DFT results

According to r²SCAN ΔSCF, an In atom (neighbours O at 2.00, 2.05 and 2.27 Å; H at 1.81 Å; nearest metal Zn at 3.25 Å; 1.81 Å from the defect) at an O vacancy holding two H (charge 0; as two H on metals; the missing O was bonded to 2 In and 1 Zn; nearest metals In at 2.0 Å, In at 2.1 Å, Zn at 2.2 Å, Ga at 2.9 Å and Zn at 3.3 Å) in amorphous InGaZnO4 (cooled at 3 K/ps) (remark: not checked against measurements; a learned potential made the glass) has a XPS chemical shift ΔE_b of the In 3d level relative to its mean in the defect-free film of 0.48 eV.